| compound | symmetry | method | remark | static dielectric constant |
|---|---|---|---|---|
| Na₂BaSiSe₄ | I4̄2m | DFT-r2SCAN | - | 9.9 |
| Cs₄Ag₂PAs | Amm2 | DFT-r2SCAN | doubtful | 11.8 |